Calculated properties

Formula & Case & Functional & Remark & Principal ³¹P hyperfine value (smallest in size) [MHz] & Principal ³¹P hyperfine value (middle in size) [MHz] & Principal ³¹P hyperfine value (largest in size) [MHz] \\
\hline
zinc-blende gallium phosphide & copper-for-gallium substitution ($\mathrm{Cu_{Ga}}$), charge 0, spin 1, about C3v symmetry, nucleus: P with 4 Ga at 2.36 to 2.37 Å, 5.98 Å from the atom with the most spin, mean of 3 alike & HSE & sensitive to the k-mesh; the isotropic part lacks core polarization & 1.78 & 1.98 & 14.9 \\